monoclinic HfO$_{2}$ (P2$_{1}$/c), O$_{\mathrm{i}}$-O$_{\mathrm{i}}$ complex, charge -1, spin 1/2, about C1 symmetry, nucleus: Hf with 8 O at 2.06 to 2.31 Å, 2.09 Å from the atom with the most spin / PBEsol on HSE06 geometries (remark: this charge is never the stable one; the isotropic part lacks core polarization) / isotropic ¹⁷⁷Hf hyperfine coupling a: -21.5 MHz / axial ¹⁷⁷Hf hyperfine coupling b (A∥ = a + 2b): -0.50 MHz
HfSiO$_{4}$ (I4$_{1}$/amd), Va$_{\mathrm{O}}$, charge -3, spin 1/2, about Cs symmetry, nucleus: Hf with 7 O at 2.09 to 2.38 Å and 1 Hf at 3.06 Å, 3.06 Å from the atom with the most spin / PBEsol on HSE06 geometries (remark: hardly checked against measurements for such a metal; the state is in doubt; the orbital term is left out, and may be large; the isotropic part lacks core polarization) / isotropic ¹⁷⁷Hf hyperfine coupling a: -14.6 MHz / axial ¹⁷⁷Hf hyperfine coupling b (A∥ = a + 2b): -2.63 MHz
HfZrO4 (Pc), vacancy of O next to a vacancy of O, polar orthorhombic phase, Hf and Zr in alternate (001) planes, charge +1, spin 1/2, on the O site with 1 Hf and 2 Zr at a mean 2.11 Å and the O site with 2 Hf and 2 Zr at a mean 2.19 Å, about C1 symmetry, nucleus: Hf with 7 O at 2.04 to 2.26 Å, 6.5 Å from the atom with the most spin / r²SCAN on HSE06 geometries (remark: the isotropic part lacks core polarization) / isotropic ¹⁷⁷Hf hyperfine coupling a: 10.6 MHz / axial ¹⁷⁷Hf hyperfine coupling b (A∥ = a + 2b): 0.34 MHz
ZnGaInO$_{4}$ (P2/m), Hf$_{\mathrm{In}}$-Va$_{\mathrm{Zn}}$ complex, Ga and Zn ordered in rows, charge 0, spin 1/2, on the In site with 6 O at a mean 2.19 Å, about C1 symmetry, nucleus: Hf with 7 O at 2.00 to 2.44 Å, part of the defect, 4.31 Å from the atom with the most spin / PBEsol on HSE06 geometries (remark: this charge is never the stable one; the isotropic part lacks core polarization) / isotropic ¹⁷⁷Hf hyperfine coupling a: -2.22 MHz / axial ¹⁷⁷Hf hyperfine coupling b (A∥ = a + 2b): 0.18 MHz